First-principles data

| formula | space group | case | functional | remark | result |
|---|---|---|---|---|---|
| interstitial H near the interface of HfO2/SiO2 on Si(110) | - | 0.1 Å into the Si from interface 1, the upper (110) face of Si against SiO2, bonded to 1 O at charge +1, bonded to 1 Si at charge -1 | hybrid DFT (HSE06) | one site in one model; its depth differs with its charge; this method missed its lab check; includes rebonding | configuration-coordinate difference ΔQ between the +1 and -1 charge states 5.1 amu^½ Å |
| adlayer of C2H5 on Al/Cu-terminated η2-CuAl(001) (axes b < c < a) | - | supercell area of 1.23 nm² | rev-vdW-DF2 | not checked against measurements | average formation energy per adsorbate at a coverage of 6.5 nm⁻², relative to gas-phase CH4 and H2 1.02 eV; average formation energy per adsorbate at a coverage of 8.1 nm⁻², relative to gas-phase CH4 and H2 1.26 eV |
| Al7BN8 | Cm | Pt substituting for Al (Pt(Al)), ordered-alloy cell, site 4b, N coordination number 4, mean interatomic distance to these N atoms 1.90 Å | hybrid DFT (HSE06) | - | nearest-neighbour distance dNN of Pt (neighbour: N), charge -1 2.06 Å; Pt off-site displacement, q = -1 0.66 Å; nearest-neighbour distance dNN of Pt (neighbour: N), charge -2 2.08 Å; Pt off-site displacement, q = -2 0.54 Å; nearest-neighbour distance dNN of Pt (neighbour: N), charge -3 2.07 Å; Pt off-site displacement, q = -3 0.67 Å |
| gas-phase abstraction Ta((CH3)3CN)(N(CH3)2)3 + CH3 → Ta(CH3C(CH2)(CH3)N)(N(CH3)2)3 + CH4 | - | - | PW6B95-D3(BJ)//ωB97X-D3(BJ) | the same calculation in ωB97M-V missed its lab check on transition metals' reaction enthalpies | heat of reaction ΔH at 298 K -12.9 kJ mol⁻¹ |
| ScAl | Pm-3m | free-standing (100) nanofilm (thickness 0.84 nm), 5 atomic layers, Al-terminated on both sides, T = 300 K, transport along [010] | PBEsol on rescaled r²SCAN geometries | not checked against measurements | conductance per unit width in the ballistic limit (Fermi energy shifted by -0.2 eV) 5.23 G₀/nm; conductance per unit width in the ballistic limit (Fermi energy shifted by -0.1 eV) 5.32 G₀/nm; conductance per unit width in the ballistic limit (Fermi energy shifted by +0.1 eV) 4.20 G₀/nm; conductance per unit width in the ballistic limit (Fermi energy shifted by +0.2 eV) 3.60 G₀/nm |
| rutile GeO2 | P42/mnm | Fe on Ge's site, charge -1, spin 5/2, about D2h symmetry, nucleus: Ge with 6 O at 1.85 to 1.93 Å, 3.42 Å from the atom with the most spin, mean of 4 alike | PBEsol on HSE06 geometries | - | ⁷³Ge NQCC (eQV_zz/h) 10.8 MHz; local spin population from Voronoi analysis 0.005 electrons |
| amorphous In-Ga-Zn oxide (In:Ga:Zn = 5:1:6) | - | Zn atom (bonded to 5 O; to 6 O without the defect; 2.72 Å from the defect) at an O vacancy with one H 2.6 Å away (charge -1; as H on metal; the missing O was bonded to 2 In and 2 Zn; the metals nearest to the vacant site are In at 1.6 Å, In at 1.9 Å, Zn at 2.6 Å, Zn at 2.7 Å and Zn at 2.9 Å) | HSE06 on r²SCAN geometries | such values missed their lab check; a learned potential made the glass; it may ionize in a larger cell; metals trap two of the electrons, and in HSE06 such forms are almost never as stable as charge +1 | QCC C_Q for Zn-67 -24.2 MHz |
| reaction Ni(CH2CHCH2)2(g) → Ni(s) + 4/3 CH3CHCH2(g) + C2H2(g) | - | - | optB88-vdW//rev-vdW-DF2 | this method missed its lab check, putting depositions too far uphill | ZPE-uncorrected reaction energy (electronic energies only) 0.90 eV; Gibbs free energy change at 200 °C for gaseous reactants and products each at 1 bar -0.26 eV; Gibbs free energy change at 300 °C for gaseous reactants and products each at 1 bar -0.49 eV; Gibbs free energy change at 400 °C for gaseous reactants and products each at 1 bar -0.71 eV |
| amorphous InGaO_x (In/Ga = 1/2) | - | O atom (bonded to 3 In and 1 Ga; 3.16 Å from the defect) at an O vacancy holding one H (charge +1; as H on metal; the missing O was bonded to 2 Ga; nearest metals Ga at 1.8 Å, Ga at 2.0 Å, Ga at 2.7 Å, In at 3.3 Å and In at 3.6 Å) | HSE06 on r²SCAN geometries | such values missed their lab check; a learned potential made the glass | C_Q (e²qQ/h) of ¹⁷O 1.56 MHz |
| MnCl2 (10-14) | - | reaction Mn* + THF(g) → Mn(THF)* at a top Mn atom (originally bonded to 5 Cl), 1.58 nm² supercell | ωB97M-V//r²SCAN+rVV10 | not checked against measurements | reaction energy for uptake of the ligand -1.10 eV |
| zinc-blende-structure ZnS(110) with one H2S on each top Zn, two intact for every one split into SH and H | - | reaction S-H* + WF6 → S-WF5* + HF (first ligand exchange), 1.22 nm² supercell | rev-vdW-DF2//r²SCAN+rVV10 | r2SCAN+rVV10 missed its lab check on barriers; the reference surface relaxed to a lower form | Ea (relative to the adsorbed state) 0.88 eV; ΔETS with reactants at infinite separation as reference 0.73 eV; barrier for the back reaction of the adsorbed products 0.96 eV; energetic span of the reaction path, desorption included (largest rise from any state to a later one) 0.88 eV |
| reaction of SnCl2F2 with HF to form SnClF3 and HCl in the gas phase | - | - | CCSD(T)//ωB97X-D3(BJ) | - | heat of reaction ΔH at 298 K 34.8 kJ mol⁻¹ |
| amorphous 3:2:1 indium-gallium-zinc oxide | - | O atom (bonded to 3 In and 1 Zn at 2.03 to 2.22 Å), non-defective cell, melt-quench realization 5 | DFT (r2SCAN) | such values missed their lab check; a learned potential made the glass | C_Q (e²qQ/h) of ¹⁷O -2.40 MHz; EFG asymmetry parameter η 0.63 |
| hexagonal lanthana | - | Zr-vacancy pair (Zr(La)–V(O)), S = 3/2 center in the -2 charge state, on the O sublattice, 4-fold coordinated by La at 2.39 Å on average, pseudo-C_3v | hybrid DFT (HSE06) | - | integrated spin density summed over all La sites 1.75 electrons; integrated spin density summed over all O sites 0.92 electrons; integrated spin density summed over all Zr sites 0.33 electrons |
| reaction Al(EtCp)Cl2* → Al(EtCp)Cl* + Cl* on Al-terminated NiAl(100) | - | - | rev-vdW-DF2 | this method missed its lab check | transition-state energy relative to the gas-phase reactant -2.99 eV |
| OH-terminated α-cristobalite SiO2(101) with 4.9 single Si-OH groups per nm² | - | band of the O-H stretch of weakly hydrogen-bonded OH bonded to Si (the higher in wavenumber of 2 such; one mode per cell) at the reacting site before the step O-SiMe3* + Sn(NMe2)4 → O-Sn(NMe2)3* + SiMe3(NMe2) (earlier: SiMe3(NMe2) binds at O-H and loses NMe2 as HNMe2), 1.6 nm² surface cell | rev-vdW-DF2 | not checked against measurements | infrared band strength per cell for out-of-plane polarisation 0.7 km/mol |